According to r²SCAN and r²SCAN+rVV10, W3Se2S4 (P-6m2) (remark: signs depend on the cell's orientation) has an electro-optic coefficient r22 of -0.34 pm/V.